Computed values

With B2GP-PLYP-D3(BJ)//ωB97X-D3(BJ), we obtain for the gas-phase dissociative electron attachment e⁻ + BMe(OH2) → B(OH2)⁻ (as loosely held pieces) + CH3 (remark: not checked against measurements) a reaction threshold energy from thermochemistry at 0 K of -1.91 eV. Calculations on w-Al0.83Sc0.17N:Y with Y at 8.33% of cation sites (no applied stress, one SQS realization with cell contents Al36Sc8Y4N48) with r²SCAN (remark: the same calculation in r2SCAN+rVV10 missed its lab check) yield a piezoelectric coupling coefficient kt^2 of 13.9 %. Calculations on the transition state of the gas-phase protolysis Ru(EtCp)(dmpd) + HCl → Ru(dmpd)Cl + EtCpH (singlet path; EtCpH: 1-ethylcyclopentadiene, dmpd: 2,4-dimethylpentadienyl) with ωB97X-D3(BJ) yield an incipient H–C bond distance of 1.15 angstrom and a MBO(H···C) for the bond being formed of 0.76. With GGA-PBEsol, we obtain for HfO2:N in the monoclinic P21/c phase, N on 3.12% of the anion sublattice, compensating V_O on 1.56% of sites (epitaxially constrained to the polar phase's +2% biaxially strained (111) plane, in its own most stable orientation, Hf32O61N2 cell) (remark: not checked against measurements) an average clamped static dielectric constant of 19.2, a clamped static out-of-plane κ for a long axis about 55° and a 2-fold axis about 55° to the film normal, the normal lying in the obtuse angle of 19.7, an average high-frequency dielectric constant ε∞ of 5.18, a smallest principal component of the clamped static dielectric tensor of 16.1, a second-largest principal static permittivity at constant strain of 20.3 and a largest principal static dielectric constant at fixed strain of 21.2.